Computed values

r²SCAN run on (112̄0) rhombohedral RhTeS₂ surface (space group R3̄m, rhombohedral), thickness t = 10.6 Å finished: calculated energy gap = 0.0 eV
HSE06 run on PdAl (space group P213), Cr substituting for Al, 1 in 16 finished: DOS near EF (about ±0.4 eV) = 0.267 states/eV per atom, spin polarization near EF = 15.07 %, total spin magnetic moment of the cell = 2.944 μ_B, largest atomic spin magnetic moment = 3.704 μ_B
TM run on (110) monoclinic Pb₂SeO₄F₂ surface (space group C2/c, monoclinic), thickness t = 8.7 Å finished: electron affinity χ = 2.2 eV
HSE12 run on monoclinic In₂Al₂N₃Sb (space group Pm, monoclinic) finished: DOS near EF (about ±0.4 eV) = 0.100 states/eV per atom
r²SCAN run on tetragonal La₈Ge₅As (space group I4̄, tetragonal), neutral La vacancy (site 2 of 2), supercell of 28 atoms finished: average nearest-neighbor outward relaxation at the defect site = 0.003 Å, max. displacement of host atoms = 0.433 Å
HISS run on (110) tetragonal HfZrBi surface (space group I4mm, tetragonal), thickness t = 13.2 Å (remark: doubtful: it includes the strain energy of another functional's geometry) finished: surface energy γ = 1.4 J m-2
MACE-MPA-0 (machine-learned potential) run on orthorhombic Ag₃Cu₃Pt (space group Cmcm, orthorhombic) finished: formation energy from the elements = 0.0 eV/atom
HSE06 run on (0001) rhombohedral ScPt₂Zn₂Ga₂ surface (space group R3̄m, rhombohedral), thickness t = 20.7 Å finished: calculated energy gap = 0.0 eV
HSE06 run on tetragonal SrLa₂Ag (space group P4mm, tetragonal), Na incorporated on the Sr sublattice, site fraction 1/8 finished: energy of substitution = 0.4 eV
r²SCAN run on epsilon-InSe, Ir incorporated on the In sublattice (site 2 of 2), site fraction 1/16 (remark: doubtful: it includes the strain energy of another functional's geometry) finished: energy of substitution = 2.9 eV
PBEsol run on tetragonal TiMnCu₄Ga₂ (space group P4/mmm, tetragonal) finished: DOS near EF (about ±0.4 eV) = 0.393 states/eV per atom, spin polarization near EF = 7.14 %, largest atomic spin magnetic moment = 3.476 μ_B
PBEsol run on IrCo5Ni (space group Cm) finished: cell parameter a = 4.384 Å, lattice parameter b = 2.536 Å, unit-cell edge length c = 14.15 Å, density = 11.58 g/cc, mean NN distance = 2.445 Å, average bond length from Ir to its 12 closest atoms = 2.563 Å